{"formula": "CuAl", "sg": "No. 166", "case": "(11-20)-oriented surface, 4.1 Å film", "xc": "WC", "average DOS within approximately ±0.2 eV of the Fermi level [states/eV per atom]": 0.615}
{"formula": "Cu5Zn", "sg": "No. 164", "case": "(10-10)-oriented surface, 8.8 Å film", "xc": "GGA-PBEsol", "remark": "doubtful", "average DOS within approximately ±0.2 eV of the Fermi level [states/eV per atom]": 0.301}
{"formula": "TaW", "sg": "No. 67", "xc": "GGA-PBEsol", "average DOS within approximately ±0.2 eV of the Fermi level [states/eV per atom]": 0.699, "mean carrier speed at the Fermi energy [10⁵ m/s]": 5.921}
{"formula": "hexagonal close-packed Ni", "case": "(0001)-oriented surface, 6.1 Å film", "xc": "GGA-PBEsol", "average DOS within approximately ±0.2 eV of the Fermi level [states/eV per atom]": 2.134, "electron spin polarization in an energy window around E_F [%]": -84.11, "largest single-site spin moment (m_max) [μ_B]": 0.739}
{"formula": "VW", "sg": "No. 65", "case": "(010)-oriented surface, 8.8 Å film", "xc": "GGA-PBE", "average DOS within approximately ±0.2 eV of the Fermi level [states/eV per atom]": 0.890}
{"formula": "AlB2-type HfB2", "case": "(11-20)-oriented surface, 7.8 Å film", "xc": "GGA-PBEsol", "average DOS within approximately ±0.2 eV of the Fermi level [states/eV per atom]": 0.451}
{"formula": "FeCo3", "case": "(001)-oriented film, about 8 Å thick ({111} on the underlying cubic axes)", "xc": "vdW-DF-cx", "average DOS within approximately ±0.2 eV of the Fermi level [states/eV per atom]": 1.104, "electron spin polarization in an energy window around E_F [%]": -62.57, "largest single-site spin moment (m_max) [μ_B]": 2.710}
{"formula": "MnS", "sg": "Fm-3m", "case": "(110) surface, 10.1 Å film", "xc": "GGA-PBEsol", "average DOS within approximately ±0.2 eV of the Fermi level [states/eV per atom]": 0.774, "electron spin polarization in an energy window around E_F [%]": -19.95, "largest single-site spin moment (m_max) [μ_B]": 3.684}